Formula  Space group  Functional  Average volume per atom [Å^3/atom]
CrTaC2  P4/mmm, #123  PET-OMat-S (machine-learned potential)  10